Computed values

Calculations on the gas-phase reaction cod → cyclo[CH2CHCHCH2CHCHCHCH] + H2 (cod: 1,5-cyclooctadiene) with transition-state theory on PBE0-D3(BJ) with Lindemann falloff (remark: the same calculation in ωB97M-V missed its lab check on main-group rates) yield a base-10 logarithm of the reaction rate constant in s⁻¹ at 300 °C in N₂ at 100 Pa of -11.6.
Calculations on the gas-phase dissociative ionization e⁻ + Te(vinyl)2 → Te(vinyl)⁺ + C2H3 + 2 e⁻ with r²SCAN-D4//ωB97X-D3(BJ) (remark: not checked against measurements) yield a thermochemical threshold E_th(0 K) of 10.60 eV.
Calculations on the gas-phase reaction Co(CH₂CHCH₂)(CO)₃ + HCOOH → Co(HCOO)(CO)₃ + CH₃CHCH₂ with ωB97M-V//ωB97X-D3(BJ) (remark: this method missed its lab check on transition metals' reaction enthalpies) yield a ΔH of reaction at 298 K of -46.4 kJ mol⁻¹, a Gibbs free energy change for the reaction at 100 °C and 1 bar of -70.0 kJ mol⁻¹, a Gibbs free energy change for the reaction at 200 °C and 1 bar of -75.8 kJ mol⁻¹, a Gibbs free energy change for the reaction at 300 °C and 1 bar of -81.6 kJ mol⁻¹ and a Gibbs free energy change for the reaction at 400 °C and 1 bar of -87.3 kJ mol⁻¹.
With LDA, we obtain for Sr-substituted polar orthorhombic ZrO₂ with Sr on 3.12% of cation sites and 1.56% of the O sites vacant to compensate it (polar-phase (001) in-plane lattice, ε_∥ = +3%, this phase in its lowest-energy epitaxial orientation, single quasirandom Zr₃₁SrO₆₃ supercell) (remark: not checked against measurements) a ΔE vs. polar Pca21 film of -23.3 meV per formula unit.
Calculations on the reaction Ta(NtBu)(NMe2)3 → Ta(NtBu)(NMe2)2* + NMe2* (Ta(NtBu)(NMe2)3 = (tert-butylimido)tris(dimethylamido)tantalum) on bare Ru(0001) surface (supercell area 1.01 nm², p_gas = 10 Pa) with transition-state theory on r²SCAN+rVV10 (remark: this method missed its lab check on sticking probabilities; crowded by its periodic images; the product can fall back, so it assumes a further step that takes 1 s) yield a log10 of the net rate per site in s⁻¹ at 150 °C, ignoring competing reactions of 4.1, a log10 of the net rate per site in s⁻¹ at 250 °C, ignoring competing reactions of 3.9, a log10 of the net rate per site in s⁻¹ at 350 °C, ignoring competing reactions of 3.7 and a log10 of the net rate per site in s⁻¹ at 450 °C, ignoring competing reactions of 3.4.
With r²SCAN, we obtain for Ru_Ir at the (111) CTB in Ir (iridium) (Fm3̄m) (remark: not checked against measurements) a ΔE_seg (site adjacent to the fault plane, nearest position, negative = segregation favored) of -0.042 eV.
With r²SCAN, we obtain for Ag on Ge's site in diamond-cubic Ge (Fd-3m) (net spin 2 μB at charge -1 and 1 μB at charge -2) (remark: the spin is unsure; the carrier changes its orbital on the way; such barriers missed their lab check, and real ones can be far lower) an electron capture barrier E_b (classical, CCD, initial charge state q = -1) of 0.01 eV, a Marcus barrier height for electron trapping at the defect with charge -1 of 0.01 eV and an activation barrier for capture of a hole at charge -2, Marcus model of 0.78 eV.
Calculations on MeOH adsorbed on bare Si(100), with buckled dimers (p(2×2)) (non-dissociative adsorption, θ = 0.85 nm⁻²) with r²SCAN+rVV10 yield a net QTAIM charge of the adsorbate of -0.05 e and a vacuum level shift ΔE_vac due to adsorption of -0.78 eV.
With transition-state theory on optB88-vdW//r²SCAN+rVV10, we obtain for the reaction Ru(tmm)(CO)3 → Ru(tmm)(CO)2* + CO* (Ru(tmm)(CO)3 = tricarbonyl(trimethylenemethane)ruthenium) at a full inhibitor layer of ethanol (bound by EtOH → C2H5O* + ½ H2; 6.7 per nm²) on clean TiN(100) surface (supercell area 1.78 nm², p_gas = 10 Pa) (remark: not checked against measurements; its electronic state is in doubt; with estimated vibrations) an Arrhenius E_a of the reaction from the adsorbed state at 250 °C of 2.29 eV, a lg(k/s⁻¹) for the reaction starting from the adsorbed state, 250 °C of -10.8 and a log10 of the forward turnover frequency in s⁻¹ at 250 °C, neglecting the reverse reaction of -20.1.
Calculations on the reaction SiH3(NiPr2) → C6H16NSi* + H* (by C-H scission; SiH3(NiPr2) = (diisopropylamino)silane) on bare Cu(111) surface (supercell area 0.88 nm², p_gas = 10 Pa) with transition-state theory on r²SCAN+rVV10 (remark: this method missed its lab check on sticking probabilities; assumes that the H is carried off; with estimated vibrations) yield a log10 of the net rate per site in s⁻¹ at 150 °C, ignoring competing reactions of 0.9, a log10 of the net rate per site in s⁻¹ at 250 °C, ignoring competing reactions of 0.9, a log10 of the net rate per site in s⁻¹ at 350 °C, ignoring competing reactions of 0.6 and a log10 of the net rate per site in s⁻¹ at 450 °C, ignoring competing reactions of 0.4.
With r²SCAN, we obtain for Ga-doped Si₃Ge (P-4m2, 3.12% of Ge sites substituted, 3.8×10²⁰ cm⁻³) (ordered alloy, periodically repeated neutral dopants, lattice constants fixed at the undoped r2SCAN values) (remark: the same calculation in HSE06 missed its lab check) an effect of spin-orbit interaction on the optical effective mass m*_opt (pure host, rigid bands, equal hole count) of 8 %.
Calculations on the reaction HCOOH* → CHOH* + O* on Mo(321) with optB88-vdW//rev-vdW-DF2 (remark: the same calculation in rev-vdW-DF2 missed its lab check) yield an E_TS − E_IS, with the adsorbed reactant as initial state of 0.39 eV and an E_TS − E(gas-phase reactant) of -1.37 eV.
With HSE06-D3(BJ)//r²SCAN+rVV10, we obtain for the reaction O-H* + Ru(EtCp)2 → O-Ru(EtCp)* + EtCpH (Ru(EtCp)2 = bis(ethylcyclopentadienyl)ruthenium) at a full inhibitor layer of ethanol (bound by EtOH + OH* → C2H5O* + H2O; 4.7 per nm²), less one molecule per cell, on OH-terminated amorphous Ta₂O₅ (4.7 OH nm⁻²) (1.27 nm² surface unit cell) (remark: not checked against measurements; from a constrained structure, not a true saddle; one patch of a glass that a learned potential made; the slab has a lower form) an E_TS − E(separated reactants) of 1.08 eV, an activation barrier from the adsorbed state of 2.01 eV and a change in transition-state energy on inhibition, inhibited minus uninhibited, most favourable site on each surface of 0.99 eV.
With ωB97X-D3(BJ), we obtain for gaseous SnCl3(NEtMe) (name: trichloro(ethylmethylamido)tin) a shortest center-to-ligand Sn-Cl distance of 2.289 angstrom, a longest Sn–Cl distance from the central atom to a ligand of 2.303 angstrom, an interatomic distance d(Sn-N) of 1.986 angstrom, a θ_min(Cl–Sn–Cl) of 106 °, a maximum Cl-Sn-Cl angle of 107 ° and a smallest angle between Sn–Cl and Sn–N bonds at the same Sn atom of 109 °.
Calculations on the gas-phase reaction Hf(OiPr)4 + H2S → Hf(OiPr)3(SH) + iPrOH with r²SCAN-D4//PBE0-D3(BJ) (remark: not checked against measurements; the saddle lies below the separated products; the barrier from the reactants' complex may be much higher) yield a ΔH‡ (298 K), one step, relative to separated reactants of -5.1 kJ mol⁻¹.
Calculations on the reaction [C6H6N]* + Ru(tmm)(CO)3 → [C6H6N]Ru(tmm)(CO)2* + CO (Ru(tmm)(CO)3 = tricarbonyl(trimethylenemethane)ruthenium) at a full inhibitor layer of aniline (bound by aniline + OH* → C6H6N* + H2O; 2.3 per nm²) on hydroxylated monoclinic ZrO2(-111), with 4.5 bridging OH per nm² (1.33 nm² cell) with HSE06-D3(BJ)//r²SCAN+rVV10 (remark: not checked against measurements; an unconfirmed saddle) yield an E_TS − E(separated reactants) of 1.07 eV and an activation barrier from the adsorbed state of 1.96 eV.
With r²SCAN+rVV10 on rev-vdW-DF2 geometries, we obtain for an ordered monolayer of the carboxylic acid C13H26O2 (R-COOH → RCOO* + H*, R = dodecyl, H* on a surface anion) on bare (101) surface of anatase TiO₂ (remark: not checked against measurements; a small difference, which magnifies errors) a ΔE_rxn per additional molecule for a coverage change from 2.58 to 3.45 nm⁻² (exothermic if negative) of -2.3 eV and a ΔE_rxn per additional molecule for a coverage change from 3.45 to 5.17 nm⁻² (exothermic if negative) of -2.1 eV.
Calculations on the reaction of [MoO₃F₂(H₂O)]²⁻ with HF in water to give [MoO₂F₃(OH)]²⁻ and H₂O with ωB97M-V/SMD//B3LYP-D4 with 12 explicit outer waters plus a DLPNO-CCSD(T) correction found without them (remark: not checked against measurements, and ωB97M-V/SMD's mean absolute error on binding constants is 1.8 log units) yield a log10(K_eq) at T = 25 °C of 0.3.
With r²SCAN+rVV10//rev-vdW-DF2, we obtain for Rh(211): N₂H₄* → 2 NH₂* (remark: the same calculation in rev-vdW-DF2 missed its lab check; the slab's lower magnetic state isn't used) an E_TS − E_IS, with the adsorbed reactant as initial state of 0.46 eV and an E_TS − E(gas-phase reactant) of -1.52 eV.
Calculations on W on Hf's site next to interstitial H in HfZrO4 (Pc) (an ordered alloy, in its lowest form at each charge) with HSE06 (remark: not checked against measurements) yield a relaxation volume in charge state -1 with the Fermi level at the valence band maximum of 3.1 Å³ and a relaxation volume in charge state -1 with the Fermi level at the conduction band minimum of 1.3 Å³.
Calculations on an O atom (neighbours Ga at 1.82 Å (which has 4 O), Ga at 1.87 Å (3 O), Zn at 2.04 Å (5 O); 3.13 Å from the defect) at an O vacancy (charge 0; the missing O was bonded to 1 Ga and 2 Zn; nearest metals Ga at 1.6 Å, Zn at 1.7 Å, Zn at 1.8 Å, In at 3.0 Å and Ga at 3.4 Å) in amorphous oxide with a metal composition of In:Ga:Zn = 5:1:3 with HSE06 ΔSCF on r²SCAN geometries (remark: not checked against measurements; a learned potential made the glass) yield a core-electron binding energy shift ΔCEBE of O 1s from the O mean in the defect-free film of 0.05 eV.
With r²SCAN, we obtain for Mn at the Rh(111)/β-Si₃N₄(0001) coincidence interface (substituting on the most compressed Rh site, one solute atom per 1.56 nm², matched at 25:3 surface cells, rotated by 30°, Si₃N₄ strained by 2% and 2%) (remark: not checked against measurements; an idealized interface, with no sites tried inside the Si3N4) a segregation energy relative to a substitutional site in bulk Rh (negative = favorable segregation) of -0.19 eV.
Calculations on B/Y co-substituted wurtzite AlN with cation-site fractions of 8.33% B and 8.33% Y (unstressed, disorder represented by a single Al₄₀B₄Y₄N₄₈ quasirandom cell) with HSE06 (remark: not checked against measurements) yield a unit-cell edge length a of 3.139 angstrom and a unit-cell edge c of 4.940 angstrom.
With ωB97M(2)//PBE0-D3(BJ), we obtain for the gas-phase reaction Ir(acac)3 → Ir(acac)2 + acac (acac: acetylacetonato) (remark: not checked against measurements) a reaction enthalpy for bond cleavage at 298 K of 330.1 kJ mol⁻¹.